Computed values

MgZnO2 in C2/m / DFT-r2SCAN / shortest distance from Mg to its first shell of neighbours 2.099 Å / longest distance from Mg to its first shell of neighbours 2.113 Å